First-principles data

| compound | case | functional | remark | result |
|---|---|---|---|---|
| amorphous oxide with a metal composition of In:Ga:Zn = 1:3:6 | O atom (bonded to 1 Ga and 3 Zn; 2.80 Å from the defect) at interstitial H (charge -1; as H on metal; nearest metals Ga at 1.6 Å, Zn at 2.1 Å, In at 2.7 Å, Zn at 3.2 Å and Ga at 3.3 Å) | r²SCAN | such values missed their lab check; a learned potential made the glass; usually not the lowest form at this charge; includes a lasting rearrangement of the glass | quadrupole coupling C_Q of ¹⁷O 2.51 MHz; field-gradient asymmetry η 0.76 |
| amorphous In-Zn mixed oxide with a molar In-to-Zn ratio of 1:2 | O atom (bonded to 2 In and 2 Zn; 3.22 Å from the defect) at interstitial H (charge -1; as a hydroxyl; nearest metals Zn at 2.5 Å, Zn at 2.5 Å, Zn at 2.7 Å, In at 2.9 Å and Zn at 3.1 Å) | HSE06 on r2SCAN geometries | such values missed their lab check; a learned potential made the glass; it may ionize in a larger cell; metals trap two of the electrons, and in HSE06 such forms are almost never as stable as charge +1; includes a lasting rearrangement of the glass | quadrupole coupling C_Q of ¹⁷O -2.43 MHz |